First-principles data

Compound  Case  Theory  Remark  Result
free-standing TiO2(001) thin film (rutile, P42/mnm, 10 cation layers)  double-sided adsorption, 8 HF per side per (2×2) cell of 84 Å²  one-shot HSE06 on r²SCAN+rVV10 orbitals and geometries  not checked against measurements; sensitive to the arrangement of H; the k-mesh can miss a band edge  ionisation energy (face with the higher vacuum level) 8.44 eV; ionisation energy (face with the lower vacuum level) 8.42 eV
substrate-free ZrO2 film with a thickness of 6 cation layers, cut parallel to the (010) plane of the polar Pca21 crystal  polar axis [001], bare (2×1) slab, 2 La on Zr sites and 1 oxygen vacancy per 54 Å², dopants in the topmost cation layer  r²SCAN+rVV10  not checked against measurements; includes a lasting rearrangement of the host; the k-mesh can miss a band edge  ionisation energy (face near the dopants) 5.94 eV; ionisation energy (far face) 8.00 eV; electron affinity (face near the dopants) 1.87 eV; electron affinity (far face) 3.93 eV; calculated band gap (counting any surface states) 4.1 eV